DFT results

According to r²SCAN, rhombohedral Ba-Mg-Cu compound Ba2MgCu [No. 160] has a resistivity at 300 K of 51.0 μΩ cm. According to r²SCAN+D3(BJ)-ATM, Bi2CuO4 [P4/ncc] (remark: not the ground state) has a net moment of 0.14 μB per atom. According to r²SCAN, monoclinic MgBe3H4F4 [No. 5] has a mean electron mass of 0.84 electron masses. According to PBE0, trigonal SbSeBr [No. 156] has a computed band gap of 1.83 eV. When SbSeBr (SbSI type, Pnma) is measured, the band gap is 1.84 eV. According to vdW-DF3-opt2, trigonal strontium arsenide Sr3As2 [No. 164] (at the lattice parameters of Sr3P2) has a computed smallest direct gap of 0.979 eV. According to r²SCAN+rVV10, rhombohedral Pb2GeSn [No. 166] has a computed band gap of 0.00 eV. According to GGA-PBEsol, hexagonal NaBrF2 [No. 194] (under uniaxial strain of -1% in the [0001] direction) has a static permittivity of 6.4. At the DD-r²SCANH level, rhombohedral magnesium cadmium sulfide Mg2Cd3S5 [No. 160] (external pressure of 2 GPa) shows a computed band gap of 3.51 eV.